First-principles data

At the r2SCAN+rVV10 level, C36H12F4N4 in P-1 shows a formation enthalpy of 0.0 eV atom⁻¹. According to r2SCAN, ScNi4Ga in Cmmm has a formation enthalpy of -0.4 eV atom⁻¹.